First-principles data

Compound & Space group & Case & Theory & Remark & Result \\
\hline
tetragonal HfPd$_{14}$Al & P4/mmm, #123 & neutral Pd vacancy (V$_\text{Pd}$) (site 5 of 5), calculated in a cell of 32 atoms & r²SCAN & - & average outward relaxation of the first-neighbor shell around the defect -0.045 Å; largest displacement of a host atom 0.101 Å \\
tetragonal Pd$_2$AgSn & P4/mmm, #123 & neutral antisite Pd on the Sn sublattice (Pd$_\text{Sn}$), 32-atom supercell, referenced to the pure elements & optB88-vdW & doubtful: it includes the strain energy of another functional's geometry & defect formation energy -0.66 eV \\
orthorhombic K$_3$F$_2$Br & Immm, #71 & (100) surface, 6.4 Å thick & r²SCAN & - & surface formation energy 0.33 J/m² \\
La2Rh2Au & P4/mbm & (100) surface, 7.4 Å film & r²SCAN & - & average nearest-neighbor distance ⟨d$_{NN}$⟩ 2.716 Å; film thickness t from the outermost nuclear positions 6.310 Å; smallest interatomic separation 2.658 Å \\